DFT results

Compound  Case  Theory  Activation barrier relative to the adsorbed reactant [eV]  Reverse activation energy relative to the separately adsorbed products [eV]
NH₃(ads) → NH₂(ads) + H(ads) on MeCp-covered Ru(0001) (1.9 MeCp/nm²)  1.59 nm² surface supercell  RPBE//rev-vdW-DF2  1.15  1.29